{"compound": "NaTl2AlF6", "space_group": "R-3m", "method": "hybrid DFT (HSE06)", "calculated band gap [eV]": 6.0}
{"compound": "dysprosium disulfide", "space_group": "No. 129", "method": "hybrid DFT (HSE06)", "remark": "4f levels left out", "calculated band gap [eV]": 0.0}